intermediate in the aqueous cleavage of the Ge-H bond of GeH(SiH3)F-H (a cluster model of SiGe) by water, 3 further explicit waters, in pure water, associative path; at this point: adduct
functional: B3LYP-D4/C-PCM
Ge(central)–H(leaving) bond length: 1.531 Å
interatomic distance between Ge and O in the new bond: 2.428 Å
angle of the new bond relative to the bond to the leaving group: 82 °

amorphous InGaZnO$_{4}$ with a low mass density of 5.53 g cm⁻³, O atom (bonded to 3 In and 1 Zn; 2.66 Å from the defect) at an O vacancy holding one H (charge -1; as H on metal; the missing O was bonded to 3 In and 1 Zn; nearest metals In at 1.7 Å, Zn at 2.0 Å, In at 2.5 Å, In at 2.7 Å and In at 2.8 Å)
functional: r2SCAN meta-GGA
remark: not checked against measurements; a learned potential made the glass; it may ionize in a larger cell; metals trap two of the electrons, and in HSE06 such forms are almost never as stable as charge +1; without the cell's charged background, about 0.2 eV higher per unit of positive charge; with the core hole its sign may differ
O 1s binding energy shift without final-state effects, relative to the O average in the defect-free film: -0.05 eV
change in the atom's initial-state O 1s binding energy on introducing the defect: -0.29 eV

two-atom system of uncharged Fe and Rh in free space, zero of energy at infinitely separated atoms, lowest electronic state obtained
functional: scalar-relativistic LDA
remark: not checked against measurements
V(r = 0.6 Å): 997.5 eV
V(r = 0.7 Å): 536.8 eV
V(r = 0.8 Å): 301.6 eV
V(r = 0.9 Å): 175.2 eV
V(r = 1 Å): 102.8 eV
V(r = 1.1 Å): 59.36 eV

fully CH$_{3}$-capped Si(111) (1:1 ratio of CH$_{3}$ to top-layer Si), etch step (*Si)3Si(CH3) + H2O(g) + H2O(g) → (*Si)3Si(OH) + CH4(g) + H2O(g) (H2O replacing CH3, with a second H2O as the proton's relay), supercell cross-section 1.15 nm²
functional: transition-state theory on r²SCAN+rVV10
remark: this method missed its lab check on barriers
log₁₀ of the surface reaction rate constant k (s⁻¹) from the adsorbed state at 25 °C: -43.7
log₁₀ of the surface reaction rate constant k (s⁻¹) from the adsorbed state at 250 °C: -21.5
log₁₀ of the surface reaction rate constant k (s⁻¹) from the adsorbed state at 600 °C: -9.8

LuRe2 (P63/mmc), r2SCAN structure
functional: HSE06 + Boltzmann transport with a constant mean free path
remark: the same calculation in r2SCAN missed its lab check; the mean Hall coefficient's sign depends on the scattering that is assumed
weak-field ordinary Hall coefficient at 295 K with the magnetic field along the a axis: -1.68 ×10⁻¹⁰ m³/C
normal Hall coefficient at 295 K in a weak magnetic field parallel to c (negative for n-type conduction): 1.79 ×10⁻¹⁰ m³/C
directionally averaged low-field Hall coefficient R$_{0}$ at T = 295 K: -0.521 ×10⁻¹⁰ m³/C

one Al atom on free-standing monolayer 1H-MoS2 with three empty S columns about one ring
functional: r²SCAN+rVV10
remark: not checked against measurements; leaving the opening costs more
ΔE‡ for passage through the sheet, relative to the landing site: 1.13 eV

amorphous In-Ga-Zn oxide (In:Ga:Zn = 1:2:1), metal atom (of those within 4 Å) whose 1s level changes most at an O vacancy (charge +2)
functional: r2SCAN meta-GGA
remark: such values missed their lab check; a learned potential made the glass; some sites include a lasting rearrangement of the glass
absolute ⁷¹Ga C_Q (highest of 7 sites where that metal is Ga): 51.5 MHz
1σ spread of the ⁷¹Ga NQCC (C_Q, absolute value) across 7 Ga-occupied sites: 15.4 MHz

hafnium-doped P6₃mc ZnO with 1.39% substitution on the zinc sublattice (5.9×10²⁰ dopant atoms/cm³), regularly spaced neutral dopants, constrained to the pristine r2SCAN cell, no SO coupling
functional: r2SCAN meta-GGA
remark: not checked against measurements
relative band velocity at E$_{F}$ (doped/undoped, with the dopant-array band-folding correction): 1
fraction of spectral weight remaining in the unfolded band at the Fermi surface (FS): 98 %
relative Hf weight in the band's Fermi-surface states: 0.6 %
host band weight on the substitution site before doping (at the Fermi surface): 0.6 %

gas-phase dissociative electron attachment e⁻ + SnH3Me → SnH3⁻ + CH3
functional: r²SCAN-D4//ωB97X-D3(BJ)
remark: not checked against measurements
thermodynamic energy threshold E$_{thr}$ at 0 K: 0.81 eV

V_O in amorphous In-Zn-O (In:Zn = 1:2 at. ratio), 156-atom supercell, sample 4, E$_{F}$ at the CBM, referenced to ½O$_{2}$
functional: HSE06 hybrid DFT
remark: a learned potential made the glass; not checked against measurements
defect formation energy at the lowest-energy site, q = +2: 1.38 eV
defect formation energy at the lowest-energy site, q = 0: 2.47 eV

clean (111)-oriented platinum surface, one impact of a neutral 14.3 eV Xe atom, polar angle of incidence 45°, impact parameters of 0.97 Å and 1.34 Å with respect to two first-layer Pt atoms, surface temperature 0 K, evaluated when the force on the projectile peaks
functional: r²SCAN+rVV10 on r²SCAN geometries
remark: not checked against measurements; one trajectory, not a mean
E$_{pot}$ − E$_{pot}$(slab at rest, projectile at ∞): 6.06 eV

breithauptite (NiSb) (#194), (10-11) single crystal, in-plane transport perpendicular to [-12-10], fully diffuse surface scattering (p = 0)
functional: r²SCAN + a Boltzmann size-effect model
remark: not checked against measurements; its bulk resistivity comes from a calculation that missed its lab check
thin-film resistivity at 295 K and 5 nm thickness: 17.9 uOhm cm
thin-film resistivity at 295 K and 10 nm thickness: 13.3 uOhm cm
thin-film resistivity at 295 K and 20 nm thickness: 10.9 uOhm cm

dissociation of gaseous SiCl(SH) into SiCl and SH
functional: PBE0-D3(BJ)//ωB97X-D3(BJ)
remark: not checked against measurements
D_0: 3.63 eV

a-SiO$_{2}$ (4.1 OH/nm²), RuO4 adsorbed on a full inhibitor layer of HCOOH (bound by HCOOH + OH* → CHO2* + H2O; 4.1 per nm²), less one molecule per cell,, simulation cell cross-section 1.45 nm²
functional: optB88-vdW//r²SCAN+rVV10
remark: not checked against measurements; one patch of a glass that a learned potential made; the slab has a lower form
adsorption energy for molecular (undissociated) adsorption, negative if favorable: -0.75 eV

gaseous Ir(MeCp)(C2H4)2⁻, doublet, anion of: bis(ethylene)(methylcyclopentadienyl)iridium
functional: ωB97X-D3(BJ)
remark: the ion is at best metastable
q$_{Hirshfeld}$(Ir): 0.16 e
Hirshfeld charge q(MeCp): -0.47 e
Hirshfeld charge on each ethylene ligand: -0.35 e
Hirshfeld ρ$_{s}$(Ir): 0.51
spin population on the MeCp fragment from Hirshfeld analysis: 0.29
Hirshfeld spin population on each ethylene ligand: 0.10

monoclinic HfO$_{2}$ (#14), interstitial molybdenum, total magnetic moment 0 μB for q = +6 and 1 μB for q = +5
functional: DD-r²SCAN
remark: an unsure charge correction; such values missed their lab check
full width at half maximum of the emission band at 0 K for electron capture at charge +6: 0.51 eV

model 2 of the SiO$_{2}$/Si(110) interface, O atom (bonded to 2 Si at 1.62 to 1.63 Å with an angle of 154°; 0.8 Å into the Si from the interface) in a stack
functional: r²SCAN ΔSCF on HSE06 geometries
remark: atoms' shifts narrowly missed their lab check; one small model of the interface; includes this model's interface dipole
O 1s XPS peak shift towards higher binding energy from the average position inside the amorphous SiO$_{2}$: -1.13 eV

W(110)/P21/c-Hf$_{0.5}$Zr$_{0.5}$O$_{2}$(001)/W(110) heterostructure in short circuit, 8 cation planes thick, ordered alloy, clamped to the polar phase's lattice, twofold axis a along the polar phase's long axis, bcc W strained to fit the film, abrupt single-domain model, at the wider of its two interfaces
functional: r²SCAN+rVV10
remark: not checked against measurements; the film reconstructed here
areal density of contacts between zirconium in the film and tungsten in the electrode: 13.9 per nm²
min. contact length (film Zr to electrode W): 2.99 Å
average Zr(film)–W(electrode) bond length: 3.48 Å

Si-O bond breaking by HF$_{2}$⁻ in the water-solvated Si(CH$_{3}$)$_{2}$(OH)-OSi(OH)$_{3}$ cluster model of a low-permittivity organosilicate, adduct-free direct pathway, 1 M etchant, 3 added explicit waters
functional: r²SCAN-D4/SMD//B3LYP-D4
remark: this method missed its lab check
reactant-complex free energy at 25 °C, referenced to the free reactants: -9.6 kJ mol⁻¹
G(TS) − G(separated reactants) at 25 °C for forming Si-F, breaking Si-O and transferring H: 77.6 kJ mol⁻¹
G(product complex) − G(separated reactants) at 25 °C: -4.9 kJ mol⁻¹

Zr-doped β-Ga$_{2}$O$_{3}$ (C2/m, 1.67% of Ga sites substituted, 6.3×10²⁰ cm⁻³), dopants: neutral and periodic, site neighbors: 6 O, lattice: undoped r2SCAN, SOC: off
functional: r2SCAN meta-GGA
remark: not checked against measurements
M$_{rms}$·V$_{cell}$ for dopant scattering of electrons (q = 0.56 Å⁻¹, states 0.92 eV from E$_{c}$): 15 eV Å³

Si(OH)-NH + HF$_{2}$⁻ reaction (aq, Si–N cleavage, corner site of the Si$_{4}$(NH)$_{6}$ cage model of silicon nitride, other corners bearing H), adduct-free direct pathway, 1 M etchant, 3 added explicit waters
functional: PBE0-D3(BJ)/SMD//B3LYP-D4
remark: this method missed its lab check
reactant-complex free energy at 25 °C, referenced to the free reactants: 6.1 kJ mol⁻¹
Gibbs free energy of the transition state (Si–F formation, Si–N cleavage) relative to the separated reactants at 25 °C: 35.8 kJ mol⁻¹
G(product complex) − G(separated reactants) at 25 °C: -99.0 kJ mol⁻¹

Ta(NH)Cl$_{3}$(ads) → Ta(NH)Cl$_{2}$(ads) + Cl(ads) on ε-TaN(10-11) (N termination)
functional: optB88-vdW//rev-vdW-DF2
remark: the same calculation in rev-vdW-DF2 missed its lab check; no saddle, as the path falls straight to the products; the top lies below the separated reactants or products
peak energy of the proposed reaction pathway with respect to the adsorbed reactant: -0.02 eV

amorphous oxide with a metal composition of In:Ga:Zn = 2:1:2, O atom (bonded to 2 In and 1 Zn; 3.48 Å from the defect) at an O vacancy (charge +2; the missing O was bonded to 2 In and 2 Zn; nearest metals In at 2.4 Å, Zn at 2.7 Å, In at 2.8 Å, Zn at 3.2 Å and In at 3.6 Å)
functional: r2SCAN meta-GGA
remark: not checked against measurements; a learned potential made the glass; includes a lasting rearrangement of the glass; without the cell's charged background, about 0.2 eV higher per unit of positive charge; with the core hole its sign may differ
O 1s binding energy shift without final-state effects, relative to the O average in the defect-free film: -0.45 eV
change in the atom's initial-state O 1s binding energy on introducing the defect: 0.10 eV

reaction ScCp2Cl* + Al* → ScCp2* + AlCl* on Al/Sc-terminated Al3Sc(111)
functional: optB88-vdW//rev-vdW-DF2
remark: this method puts whole depositions too far uphill
surface reaction energy ΔE, each adsorbate in its own cell: 0.20 eV

amorphous oxide with a metal composition of In:Ga:Zn = 2:2:1, Zn atom (neighbours O at 1.89, 1.93, 1.95 and 2.08 Å; nearest metal Zn at 3.10 Å; 2.47 Å from the defect) at interstitial H (charge +1; as a hydroxyl; nearest metals Zn at 2.5 Å, Zn at 2.6 Å, Ga at 2.7 Å, In at 2.7 Å and In at 2.9 Å)
functional: r2SCAN meta-GGA
remark: such values missed their lab check; a learned potential made the glass
zinc-67 quadrupolar coupling C_Q: -22.2 MHz
η$_{Q}$: 0.83

fluorinated α-Al2O3(0001), with 10.2 F per nm², reaction Al(HCOO)* + F* + HCOOH(g) → Al(HCOO)2* + HF(g) at a top Al atom (originally bonded to 3 F and 3 O), in a rebuilt form of the surface, 1.37 nm² cell
functional: r²SCAN+rVV10
remark: not checked against measurements; the starting site has a lower form; the surface has many rebuilt forms, and lower ones may exist
ligand uptake energy (negative = exothermic): -0.61 eV

dissociation of adsorbed SiF$_{4}$ into SiF$_{3}$* and F* on Si-terminated t-WSi$_{2}$(112) (tetragonal)
functional: harmonic transition-state theory on r²SCAN+rVV10//rev-vdW-DF2
remark: the same calculation in rev-vdW-DF2 missed its lab check on barriers; DFT didn't follow the whole path
log10(k$_{f}$/s⁻¹) at 200 °C: 1.4
log10(k$_{f}$/s⁻¹) at 300 °C: 3.1
log10(k$_{f}$/s⁻¹) at 400 °C: 4.3
log10 of the reverse rate coefficient in s⁻¹ per surface site at 300 °C, for unit coverages of the reacting species: -6.3
log10 of the reactive uptake coefficient per gas-surface collision at T = 300 °C: -9.7

substrate-free cubic CeO$_{2}$ film (Fm-3m fluorite phase, (111) orientation, 5 cation layers), H$_{2}$O coverage of 5 per 51 Å² on each side
functional: PBEsol on r²SCAN+rVV10 geometries
remark: not checked against measurements; some molecules are loosely bound and turn easily; sensitive to the arrangement of H
absolute value of the vacuum-level discontinuity across the film: 0.00 eV

wurtzite-type GaN with strontium substituted on 25% and germanium on 25% of the cation sites, σ = 0, single SQS configuration, Ga$_{24}$Sr$_{12}$Ge$_{12}$N$_{48}$
functional: r²SCAN+rVV10
unit-cell volume per cation site: 26.57 Å^3
axial ratio: 1.580
ū (cell-averaged internal parameter): 0.3833

single O atom inserted into amorphous Ta$_{4}$N, mean over cells, at the highest saddle of the easiest endless path
functional: r2SCAN meta-GGA
remark: a learned potential made the glass
distance from O to the nearest host atom: 2.01 Å
coordination number of O: 4

Bi-doped Si$_{3}$Ge (P-4m2, 1.5×10²¹ cm⁻³, 4.17% of Si sites substituted), ordered alloy, periodic array of neutral dopants, site beside 2 Si and 2 Ge, at the undoped r2SCAN lattice, site symmetry mm2, no spin-orbit coupling
functional: TASK on r²SCAN geometries
remark: the same calculation in HSE06 missed its lab check; another form is close in energy, and other methods may prefer it; the sampled k-points may miss some valleys
electron optical mass in the jellium-doped pure host at equal carrier density: 0.450 m0
unscreened plasma energy ħω_p of the undoped host at the same electron density in jellium: 2.15 eV

monoclinic β polymorph of Ga$_{2}$O$_{3}$ (C2/m) with O-site F doping (site fraction 5.56%, dopant density 3.2×10²¹/cm³), periodic array of neutral dopants, site beside 3 Ga (1 of them tetrahedral), at the undoped r2SCAN lattice, site symmetry m
functional: r2SCAN meta-GGA
remark: not checked against measurements; another form is close in energy, and other methods may prefer it
SOC-induced change in E$_{F}$ − E$_{CBM}$ (undoped host, rigid-band approximation, same electron concentration): 0.000 eV